First-principles data

[Boltzmann equation in r2SCAN] ZrSiO4 in I41/amd: share of the lattice thermal conductivity that is tunnelling between modes at 300 K by the Boltzmann equation in r2SCAN = 1.68 %, ratio of the best direction's lattice thermal conductivity to the worst's at 300 K by the Boltzmann equation in r2SCAN = 1.20, lattice thermal conductivity in its worst direction at 300 K by the Boltzmann equation in r2SCAN = 20.14 W/(m K), mean width of the phonons, as a share of their frequency, at 300 K by the Boltzmann equation in r2SCAN = 0.89 %, mean lattice thermal conductivity at 300 K by the Boltzmann equation in r2SCAN = 21.47 W/(m K), mean lattice thermal conductivity in r2SCAN at 300 K in grains of 20 nm = 7.41 W/(m K) [measured: thermal conductivity 5.02 W/(m K) (zircon, ceramic, 298 K)]
[Boltzmann equation in r2SCAN] Nd₃Ga₅SiO₁₄ in P3, trigonal: share of the lattice thermal conductivity that is tunnelling between modes at 300 K by the Boltzmann equation in r2SCAN = 65.11 %, ratio of the best direction's lattice thermal conductivity to the worst's at 300 K by the Boltzmann equation in r2SCAN = 1.43, lattice thermal conductivity in its worst direction at 300 K by the Boltzmann equation in r2SCAN = 0.93 W/(m K), mean width of the phonons, as a share of their frequency, at 300 K by the Boltzmann equation in r2SCAN = 6.61 %, mean lattice thermal conductivity in r2SCAN at 300 K = 1.06 W/(m K)
[Boltzmann equation in r2SCAN] MgGa₂N₂ in R3̄m, rhombohedral: share of the lattice thermal conductivity that is tunnelling between modes at 300 K by the Boltzmann equation in r2SCAN = 0.72 %, ratio of the best direction's lattice thermal conductivity to the worst's at 300 K by the Boltzmann equation in r2SCAN = 1.00, lattice thermal conductivity in its worst direction at 300 K by the Boltzmann equation in r2SCAN = 22.98 W/(m K), mean width of the phonons, as a share of their frequency, at 300 K by the Boltzmann equation in r2SCAN = 1.38 %, mean lattice thermal conductivity at 300 K by the Boltzmann equation in r2SCAN = 23.02 W/(m K)
[Boltzmann equation in r2SCAN] Al₂SiTe in I4̄2d, tetragonal: share of the lattice thermal conductivity that is tunnelling between modes at 300 K by the Boltzmann equation in r2SCAN = 1.00 %, ratio of the best direction's lattice thermal conductivity to the worst's at 300 K by the Boltzmann equation in r2SCAN = 1.10, lattice thermal conductivity in its worst direction at 300 K by the Boltzmann equation in r2SCAN = 14.77 W/(m K), mean width of the phonons, as a share of their frequency, at 300 K by the Boltzmann equation in r2SCAN = 0.70 %, mean lattice thermal conductivity in r2SCAN at 300 K = 15.8 W/(m K)
[Boltzmann equation in r2SCAN] CsSbTeO₆ in Imma, orthorhombic: share of the lattice thermal conductivity that is tunnelling between modes at 300 K by the Boltzmann equation in r2SCAN = 5.69 %, ratio of the best direction's lattice thermal conductivity to the worst's at 300 K by the Boltzmann equation in r2SCAN = 1.18, lattice thermal conductivity in its worst direction at 300 K by the Boltzmann equation in r2SCAN = 5.58 W/(m K), mean width of the phonons, as a share of their frequency, at 300 K by the Boltzmann equation in r2SCAN = 1.39 %, mean lattice thermal conductivity in r2SCAN at 300 K = 6.01 W/(m K)
[Boltzmann equation in r2SCAN] alpha-scandium oxyhydroxide in Pnma, orthorhombic: share of the lattice thermal conductivity that is tunnelling between modes at 300 K by the Boltzmann equation in r2SCAN = 1.92 %, ratio of the best direction's lattice thermal conductivity to the worst's at 300 K by the Boltzmann equation in r2SCAN = 2.40, lattice thermal conductivity in its worst direction at 300 K by the Boltzmann equation in r2SCAN = 10.99 W/(m K), mean width of the phonons, as a share of their frequency, at 300 K by the Boltzmann equation in r2SCAN = 1.34 %, mean lattice thermal conductivity at 300 K by the Boltzmann equation in r2SCAN = 16.32 W/(m K)
[Boltzmann equation in r2SCAN] AgZnGaTe3 in Cm: share of the lattice thermal conductivity that is tunnelling between modes at 300 K by the Boltzmann equation in r2SCAN = 2.07 %, ratio of the best direction's lattice thermal conductivity to the worst's at 300 K by the Boltzmann equation in r2SCAN = 1.31, lattice thermal conductivity in r2SCAN at 300 K in the worst direction = 2.71 W/(m K), mean width of the phonons, as a share of their frequency, at 300 K by the Boltzmann equation in r2SCAN = 2.05 %, mean lattice thermal conductivity at 300 K by the Boltzmann equation in r2SCAN = 3.08 W/(m K)
[Boltzmann equation in r2SCAN+rVV10] Sr2SeS in R-3m: share of the lattice thermal conductivity that is tunnelling between modes at 300 K by the Boltzmann equation in r2SCAN = 0.90 %, ratio of the best direction's lattice thermal conductivity to the worst's at 300 K by the Boltzmann equation in r2SCAN = 1.03, lattice thermal conductivity in its worst direction at 300 K by the Boltzmann equation in r2SCAN = 8.29 W/(m K), mean width of the phonons, as a share of their frequency, at 300 K by the Boltzmann equation in r2SCAN = 0.92 %, mean lattice thermal conductivity at 300 K by the Boltzmann equation in r2SCAN = 8.37 W/(m K)
[Boltzmann equation in r2SCAN] CuCdAlS₃ in Cm, monoclinic: share of the lattice thermal conductivity that is tunnelling between modes at 300 K by the Boltzmann equation in r2SCAN = 1.62 %, ratio of the best direction's lattice thermal conductivity to the worst's at 300 K by the Boltzmann equation in r2SCAN = 1.43, lattice thermal conductivity in its worst direction at 300 K by the Boltzmann equation in r2SCAN = 4.84 W/(m K), mean width of the phonons, as a share of their frequency, at 300 K by the Boltzmann equation in r2SCAN = 3.07 %, mean lattice thermal conductivity in r2SCAN at 300 K = 5.73 W/(m K)
[Boltzmann equation in r2SCAN+rVV10] ErTeI in Pmmn, orthorhombic: share of the lattice thermal conductivity that is tunnelling between modes at 300 K by the Boltzmann equation in r2SCAN = 1.70 %, ratio of the best direction's lattice thermal conductivity to the worst's at 300 K by the Boltzmann equation in r2SCAN = 7.72, lattice thermal conductivity in its worst direction at 300 K by the Boltzmann equation in r2SCAN = 0.57 W/(m K), mean width of the phonons, as a share of their frequency, at 300 K by the Boltzmann equation in r2SCAN = 1.55 %, mean lattice thermal conductivity in r2SCAN with dispersion forces at 300 K = 3.02 W/(m K)
[Boltzmann equation in r2SCAN] ordered Mg₀.₅Zn₀.₅O in P3m1, trigonal: share of the lattice thermal conductivity that is tunnelling between modes at 300 K by the Boltzmann equation in r2SCAN = 0.24 %, ratio of the best direction's lattice thermal conductivity to the worst's at 300 K by the Boltzmann equation in r2SCAN = 1.42, lattice thermal conductivity in r2SCAN at 300 K in the worst direction = 36.1 W/(m K), mean width of the phonons, as a share of their frequency, at 300 K by the Boltzmann equation in r2SCAN = 0.86 %, mean lattice thermal conductivity at 300 K by the Boltzmann equation in r2SCAN = 46.33 W/(m K)
[Boltzmann equation in r2SCAN+rVV10] digallium pentatelluride (Ga₂Te₅) in I4/m, tetragonal: share of the lattice thermal conductivity that is tunnelling between modes at 300 K by the Boltzmann equation in r2SCAN = 1.52 %, ratio of the lattice thermal conductivity in r2SCAN with dispersion forces at 300 K in the best direction to that in the worst = 1.68, lattice thermal conductivity in r2SCAN with dispersion forces at 300 K in the worst direction = 2.54 W/(m K), mean width of the phonons, as a share of their frequency, in r2SCAN with dispersion forces at 300 K = 1.2 %, mean lattice thermal conductivity at 300 K by the Boltzmann equation in r2SCAN = 3.12 W/(m K)